First-principles data

## TiNbCu6 (Pmm2)
PET-OMAD-S (machine-learned potential) results
lowest zone-centre optic mode frequency (negative when imaginary): 95.72 cm-1